Simulation summary

- a-In–Ga–Zn–O with cation ratio In:Ga:Zn = 1:3:6, 11 O atoms (those within 4 Å of the defect) at an O vacancy (charge +2; the missing O was bonded to 1 In, 1 Ga and 1 Zn; nearest metals Ga at 2.3 Å, Zn at 2.4 Å, In at 2.5 Å, Ga at 2.7 Å and Zn at 3.2 Å): r²SCAN (remark: not checked against measurements; a learned potential made the glass; without the cell's charged background, about 0.2 eV higher per unit of positive charge) initial-state contribution to the mean oxygen 1s binding-energy shift from the same atoms in the absence of the defect 0.19 eV
- amorphous Si46N32C26H28 (SiCN:H, [H] = 21 at.%), reaction Si-N + HF → Si-F + H-N of one molecule with one Si-N bond, attack on Si bonded to 1 H and 3 N, at one 1.77 Å bond chosen for a low-energy TS, the leaving N linking 3 Si with angles of 113° and 116° to that bond: r2SCAN+rVV10 (remark: this method missed its lab check on reaction energies; the glass is a bond-switching model; this glass's gap and easiest reactions may be those of defects) reaction energy ΔE referenced to the isolated molecule and the bare glass, negative if favorable -1.38 eV
- polar tetragonal (P4mm) PbTiO3(001) slab between the (001) faces of two short-circuited silver electrodes, 17 cation planes thick, ending in PbO, fcc Ag strained to fit the film, abrupt single-domain model: RPBE on r2SCAN+rVV10 geometries (remark: the same calculation in HSE06 missed its lab check; the electrode is strained by up to 5.0%; sensitive to the k-mesh; a band edge is near the Fermi level in r2SCAN+rVV10, so carriers may spill into the film) n-type Schottky barrier with polarisation pointing away from the interface 1.39 eV, n-type Schottky barrier with polarisation pointing towards the interface 0.02 eV, φBp at the interface where P points from the electrode into the film 0.31 eV, EF − EV at the interface that the polarisation points towards 1.69 eV
- β-Si3N4(0001) with mixed NH2 (6.0 per nm²) and NH (6.0 per nm²) termination, reaction N-H* + Ta(NMe2)5 → N-Ta(NMe2)4* + HNMe2 (first ligand exchange), 1.50 nm² surface cell: ωB97M-V//r2SCAN+rVV10 (remark: not checked against measurements; includes a rearrangement after desorption) E_des of the gaseous product -0.48 eV
- the third intermediate in the aqueous cleavage of the Zr-O bond of ZrF3-OZr(OH)3 (a cluster model of ZrO2) by H2O2 (keeping its O-O bond), 3 further explicit waters, etchant at 1 mol/L, a path on which the metal first binds the new group; at this point: with the bond whole and a new group other than water on the metal: ωB97M-V/SMD//B3LYP-D4 Wiberg bond index of the Zr–O bond to the leaving group 0.46, IAO atomic charge at the Zr centre 1.85 e, IAO charge on the leaving O -0.82 e
- gaseous PtBr4, name: platinum tetrabromide: binary-encounter-Bethe (BEB) theory on Hartree-Fock orbitals with an ωB97M-V threshold (remark: not checked against measurements; Hartree-Fock's electronic state may differ from DFT's; a ground state's spin is unsure) total ionisation cross section σ_ion for 10 eV electrons 0.0639 Å², total ionisation cross section σ_ion for 12 eV electrons 0.919 Å², total ionisation cross section σ_ion for 15 eV electrons 3.77 Å², total ionisation cross section σ_ion for 20 eV electrons 8.60 Å², total ionisation cross section σ_ion for 30 eV electrons 14.7 Å², total ionisation cross section σ_ion for 50 eV electrons 19.2 Å²
- AlSb in F-43m, interstitial O, with the pure elements as reservoirs: HSE06 (remark: a lower state may be missing; not checked against measurements) formation energy (EF = Eg/2) -2.15 eV, ground-state defect charge for EF − EV = Eg/2 -2 e, E_f(q = 0, EF = E_VBM) -1.70 eV, E_f(q = -2, EF = E_VBM) -0.39 eV
- Ta(HCl)(NH)_ad on N-term. ε-TaN(10-11): r2SCAN+rVV10//rev-vdW-DF2 (remark: the same calculation in rev-vdW-DF2 missed its lab check; some starts fell apart, so it may be short-lived) formation energy referenced to solid Ta and gas-phase HCl, NH3 and H2 -0.91 eV
- pristine AlN (10-10) facet, C atom (in C3H7O; bonded to 3 H and C; C-C 1.54 Å) of reacted iPrOH (split into C3H7O (on Al) and H (on N)), coverage = 1.08/nm2: PBEsol ΔSCF on r2SCAN+rVV10 geometries (remark: not checked against measurements; other products may be lower) core-level C 1s binding-energy shift (relative to C bonded to 3 H and C in gaseous iPrOH) -0.98 eV
- bare W(110), reaction Ru(tmm)(CO)3 → C7H5O3Ru* + H* (by C-H scission; Ru(tmm)(CO)3 = tricarbonyl(trimethylenemethane)ruthenium) at a full inhibitor layer of butanethiol (bound by BuSH → C4H9* + S* + ½ H2; 2.7 per nm²), 1.48 nm² cell, gas at 10 Pa: transition-state theory on r2SCAN+rVV10 (remark: not checked against measurements; an unconfirmed saddle; assumes that the H is carried off; the inhibitors move aside, over an unknown barrier; with estimated vibrations) log10 of the site-normalised net rate (s⁻¹) at 150 °C, parallel reactions not considered -7.1, log10 of the site-normalised net rate (s⁻¹) at 250 °C, parallel reactions not considered -6.4, log10 of the site-normalised net rate (s⁻¹) at 350 °C, parallel reactions not considered -5.8
- amorphous Al2O3 with 7.2 OH/nm², Mo(CO)6 adsorbed on a full inhibitor layer of aniline (bound by aniline + OH* → C6H6N* + H2O; 4.5 per nm²), less one molecule per cell,, 1.11 nm² supercell: transition-state theory on ωB97M-V//r2SCAN+rVV10 (remark: not checked against measurements; one patch of a glass that a learned potential made; the slab has a lower form; with estimated vibrations) Arrhenius desorption activation energy of the intact molecule at 250 °C 0.39 eV, log10[k_des,mol (s⁻¹)] at 150 °C 11.8, log10[k_des,mol (s⁻¹)] at 250 °C 12.7
- amorphous indium gallium oxide with an atomic In:Ga ratio of 1:2, O atom (bonded to 1 In and 2 Ga; 2.75 Å from the defect) at an O vacancy holding one H (charge -1; as H on metal; the missing O was bonded to 4 Ga; nearest metals Ga at 1.7 Å, Ga at 2.0 Å, Ga at 2.2 Å, Ga at 2.2 Å and Ga at 3.3 Å): HSE06 on r2SCAN geometries (remark: such values missed their lab check; a learned potential made the glass; it may ionize in a larger cell; metals trap two of the electrons, and in HSE06 such forms are almost never as stable as charge +1) electric quadrupole coupling constant C_Q of the O-17 nucleus 5.18 MHz
- amorphous HfO2 with 6.7 OH per nm², reaction O-H* + HfCp2Cl2 → O-Hf(C5H5)2Cl* + HCl (HfCp2Cl2 = dichlorobis(cyclopentadienyl)hafnium) at a full inhibitor layer of (dimethylamino)trimethylsilane (bound by SiMe3(NMe2) + H* → SiC3H9* + C2H7N; 2.5 per nm²), less one molecule per cell,, 1.19 nm² cell: rev-vdW-DF2//r2SCAN+rVV10 (remark: not checked against measurements; from a constrained structure, not a true saddle; one patch of a glass that a learned potential made) TS energy relative to separated reactants 0.70 eV, reaction barrier from the adsorbed state 1.64 eV, inhibitor-induced shift in transition-state energy (inhibited minus uninhibited surface, each at its best site) 1.04 eV
- a-In–Ga–Zn–O with cation ratio In:Ga:Zn = 1:3:2, O atom (bonded to 2 Ga and 1 Zn; 3.54 Å from the defect) at an O vacancy holding one H (charge +1; as H on metal; the missing O was bonded to 3 Ga; nearest metals Ga at 1.7 Å, Ga at 2.0 Å, Ga at 2.2 Å, Ga at 3.5 Å and Ga at 3.5 Å): r²SCAN (remark: such values missed their lab check; a learned potential made the glass; the sign means little, as η is near 1) electric quadrupole coupling constant C_Q of the O-17 nucleus -4.57 MHz, η (EFG) 0.94
- orthorhombic lead(II) zirconate, Mg_Zr: r²SCAN (remark: this charge state isn't settled) Bader charge of the Mg atom in charge state 0 1.76 e, Bader charge of the Mg atom in charge state -2 1.76 e
- bare Mo(110), ordered monolayer of the carboxylic acid C19H38O2 (R-COOH → RCOO* + ½ H2, R = octadecyl), 3.58 molecules per nm², 1 per cell: rev-vdW-DF2 (remark: this kind of calculation missed its lab check; a carboxylate has bent over, and binds through its carbon too) monolayer thickness (top atom of the uncoated surface to top atom of the molecules, excluding H) 16.0 angstrom